r²SCAN+rVV10 predicts that the (100) surface of BiSc4Te3 [I4/mmm] has a surface energy of 0.58 J/m2.
a model fitted to full electron-phonon transport (PBEsol, on bands fitted to HSE06's, with spin-orbit coupling) gives Ag2SiSe3 [Cc] a best power factor with electrons, as a mean over directions, by a model fitted to full matrix elements of 7.3 μW/(cm K²).
DFT (r2SCAN) predicts that cubic double perovskite CrNbO6Sr2 has a volume of 12.2 Å³/atom.
DFT (r2SCAN) gives tetragonal HfN4Ti4 [I4/m, no. 87] a net magnetic moment of 0.00 μB/atom.
DFT (r2SCAN) predicts that tetragonal BiN2U2 [I4/mmm, no. 139] has a density of 12.12 g/cm³, an energy above competing phases of -122 meV/atom, a cohesive energy of 5.97 eV/atom and a states at Fermi level of 0.58 per eV per atom.
DFT (r2SCAN) predicts that Ag2S [Cmcm] has a shear modulus of 9 GPa and a Young's modulus of 26 GPa.
HSE06+D3 predicts that rhombohedral Bi3InS6 [R3m, no. 160] has a volume of 23.8 Å³/atom.
r²SCAN+rVV10 predicts that the hexagonal Dy2Sc (10-13) surface [P63/mmc, no. 194] has a surface energy of 1.25 J/m2.
r²SCAN+U with the gap of HSE06, with independent particles predicts that monoclinic Ca2NiO6Te [P21/c, no. 14] has a film's extinction coefficient k at 248 nm of 0.16 and a film's refractive index n at 248 nm of 2.42.
r²SCAN+rVV10 gives tetragonal AgIn5S4Se4 [P-42m, no. 111] a largest acousto-optic figure of merit for longitudinal sound of 61.86 10⁻¹⁵ s³/kg, a largest Brillouin figure n⁷p²/ρv of 1264 10⁻⁹ m² s/kg, a change of the mean refractive index with pressure of 31.30 10⁻³ per GPa and a largest stress-optic coefficient of 45.84 per TPa.
r²SCAN+rVV10 gives Li3Sc5Te8 [R-3m] a volume of 25.4 Å³/atom.
Boltzmann equation in r²SCAN+rVV10 predicts that monoclinic As2MnS4 [C2/m, no. 12] (remark: without scattering by spins) has a ratio of the best direction's lattice thermal conductivity to the worst's at 300 K by the Boltzmann equation in r2SCAN of 5.74, a lattice thermal conductivity in its worst direction at 300 K by the Boltzmann equation in r2SCAN of 0.70 W/(m K) and a mean lattice thermal conductivity in r2SCAN with dispersion forces at 300 K of 2.15 W/(m K).
DFT (r2SCAN) gives the tetragonal BCaN3Sr2 (211) surface [P4/mmm, no. 123] a surface energy of 0.78 J/m2.
r²SCAN's bands fitted to HSE06's (without spin-orbit coupling) predicts that monoclinic SiTe2 [C2/c, no. 15] (temperature: 600, bands: hse06, carriers: holes, doping: 19) has a band gap of the bands used, in HSE06 of 1.32 eV.
DFT (PBEsol) gives cubic BaBe13 [Fm-3c, no. 226] a calculated band gap of 0.00 eV.
hybrid DFT (HSE06) predicts that cubic Ba2NiO6W [Fm-3m, no. 225] has a free path beyond which half of the heat is carried at 300 K by the Boltzmann equation in HSE06 of 22.3 nm and a share of the heat-carrying phonons' scattering that is by four-phonon collisions at 300 K by the Boltzmann equation in HSE06 of 7.5 %.